DFT results

Crystal, Symmetry, Method, Remark, Result
NaLa(CO3)2, "Pmc2_1, orthorhombic", r2SCAN, -, "electrons per atom (filled shells, La 5d) 1.1; band centre from the valence band top (filled shells, La 5d) -3.70 eV; electrons per atom (filled shells, La 4f) 0.2; band centre from the valence band top (filled shells, La 4f) -2.25 eV; electrons per atom (filled shells, C 2p) 1.4; band centre from the valence band top (filled shells, C 2p) -5.91 eV"
C32H36N8O2Tl2, "P-1, triclinic", HSE06, -, theoretical least direct gap 5.41 eV; theoretical band gap with spin-orbit coupling 5.38 eV; theoretical least direct gap with spin-orbit coupling 5.38 eV
Zr3CoSi3, "C2/m, monoclinic", r2SCAN, -, bulk modulus 156 GPa
C13H18N2O4, Cc, r2SCAN + SOC, -, r2SCAN gap with the coupling 3.29 eV
Ta2VPt, "P4_2/mmc, tetragonal", r2SCAN, -, mean Bader charge (Ta) 0.73 e; mean Bader charge (V) 0.76 e; mean Bader charge (Pt) -2.22 e
Zr2NiCu3Si4, P-4m2, r2SCAN, "metallic, and in good metals electrons carry most of the heat", bulk over shear modulus 1.88; longitudinal sound speed 6.59 km/s; transverse sound speed 3.67 km/s; mean sound speed 4.09 km/s; Debye temperature 505 K; minimum lattice thermal conductivity 1.3 W/(m K)
NiCu, Pmmn, r2SCAN, -, reflectance (450 nm) 60 %; reflectance (550 nm) 63 %; reflectance (633 nm) 65 %; reflectance (650 nm) 66 %
CsRb2Sb2Cl9, "P-3m1, trigonal", r2SCAN+rVV10, -, "electrons per atom (filled shells, Sb 5p) 2.0; electrons per atom (filled shells, Cl 3p) 5.5; band centre from the valence band top (filled shells, Cl 3p) -3.12 eV"